## Cu2CdSiS4(110) on a SnO2(100) substrate
r2SCAN+rVV10 results
work of separation (WoS): 0.438 J m-2
d_min (film–substrate): 2.12 Å
interfacial dipole: -1.02 eV